At the r²SCAN level, SrRuSn2 (Cmcm) shows an atomic volume of 24.4 Å^3/atom.
According to r²SCAN, KSc17Se25 (P1) has a volumetric mass density of 4.08 g cm⁻³, an energy relative to competing phases of 32 meV atom⁻¹, a crystal binding energy relative to isolated atoms of 5.01 eV atom⁻¹ and a density of states at the Fermi energy of 0.21 per eV per atom.
According to r²SCAN, Sr2Ga2O5(001) surface (P21/c) has a surface energy σ of 0.64 J/m².
At the revTPSS level, NbGeSb (P4/nmm) shows a magnetic moment per atom of 0.00 μ_B/atom.
At the r²SCAN level, TmRhGa(210) surface (Pnma) shows a r2SCAN molecular adsorption energy of CH4 of -0.26 eV.
At the r²SCAN level, TbMoSi (P4/nmm) shows an atomic volume of 19.5 Å^3/atom.
According to r2SCAN+rVV10, hcp Ag (P63/mmc) has an E_f of 0.01 eV atom⁻¹.
At the r2SCAN+rVV10 level, SrGe2 (Pnma) shows a magnetic moment per atom of 0.00 μ_B/atom.
At the r2SCAN with independent particles and HSE06's gap level, Al2Si2B2O5N2(PO4)(OH) (P1) (gap: HSE06, wavelength: 589, thickness: 500) shows a difference in optical absorption threshold between polarizations of 1.83 eV, an optical absorption coefficient α at 589 nm of 0.00 per μm, a photovoltaic efficiency limit for an absorber thickness of 500 nm of 0.0 %, an ε_∞ (IPA) of 2.55 and a V-number of 60.1.
At the r²SCAN level, Ag2Cu2TeO6 (C2/m) shows a maximum atomic magnetic moment μ_max of 0.65 μB, a μ_0M_s of 0.00 T and an energy gain of the FM state over the most stable alternative spin configuration of -12 meV per magnetic atom.
At the HSE06+D3 level, Sn2OI2 (C2/m) shows a calculated smallest direct gap of 1.90 eV, a calculated band gap including spin-orbit coupling of 1.71 eV, a volumetric mass density of 5.57 g cm⁻³ and an energy relative to competing phases of 38 meV atom⁻¹.
At the HSE level, BaSrTe2 (P4/mmm) shows a calculated band-gap energy of 2.35 eV.
At the r²SCAN level, TaO2F (P4/mmm) shows a flatness of the crystal's equilibrium form of 1 and an E_f of a 5 nm nanoparticle of -3.166 eV atom⁻¹.
At the r²SCAN level, ZnPtO2 (P42/mmc) shows an atomic volume of 12.4 Å^3/atom.
At the r²SCAN level, AgAlSi2As4 (I-4) shows a G-modulus of 40 GPa and an E of 103 GPa.
At the r²SCAN level, pyrostilpnite (Ag3SbS3) shows a G-modulus of 10 GPa and an E of 28 GPa.